First-principles data

Within HISS, interstitial H atom in the vicinity of the a-ZrO2/a-Al2O3 interface (2.8 Å from interface 1 in a-ZrO2, bonded to 1 O for q = +1 and to 2 Zr for q = -1) (remark: one site in one model; a metastable level in HSE06; the glass itself may hold the carrier; the H stays a proton, with its electrons on the stack's own atoms; its depth differs with its charge; the same calculation in HSE06 missed its lab check) is found to have a transition level above valence band of amorphous ZrO2 (+1/0) of 5.36 eV. Within HISS, interstitial H atom in the vicinity of the a-ZrO2/a-SiO2 interface (1.3 Å from interface 1 in a-SiO2, bonded to 1 O for q = +1 and to 1 Si for q = -1) (remark: one site in one model; a metastable level in HSE06; the H stays a proton, with its electrons on the stack's own atoms; its depth differs with its charge; the same calculation in HSE06 missed its lab check) is found to have a transition level above valence band of amorphous ZrO2 (0/-1) of 2.85 eV.